Task: estimate the LAK result for SrPb3Sb2O (Imm2) (remark: doubtful: it includes the strain energy of another functional's geometry).
Answer: enthalpy of mixing ΔH_mix from the I4mm end members Sr4Sb2O and Pb4Sb2O -53.19 meV atom⁻¹

Q: What does SevenNet-0 (machine-learned potential) give for Sr2Pb2Sb2O (I4mm) (remark: doubtful: the cell and its end members may not have kept one structure)?
A: The enthalpy of mixing ΔH_mix from the I4mm end members Sr4Sb2O and Pb4Sb2O is -49.26 meV atom⁻¹.